With r²SCAN, we obtain for the fcc Rh(111) / 4 atomic planes of hcp Ti(0001) / fcc Rh(111) junction (listed from the bottom up, matched at 16:13:16 surface cells, strained by up to 1%, each crystal's close-packed rows turned from the last one's by 14° then 14°, the two leads aligned) (remark: an idealized interface) a layer spacing where the titanium meets the upper rhodium of 2.10 Å and a closest Ti–Rh contact distance between the Ti and the overlying Rh of 2.28 Å.